{"formula": "a-Al0.7Sn0.3ON0.43 on top of GaN", "xc": "r2SCAN with hybrid band edges", "remark": "a learned potential made the glass", "ΔEv (barrier for holes) [eV]": 0.345}
{"formula": "cubic NiSi2(111)/cubic C(111) stack", "xc": "r2SCAN+rVV10", "d_min (film–substrate) [angstrom]": 1.93}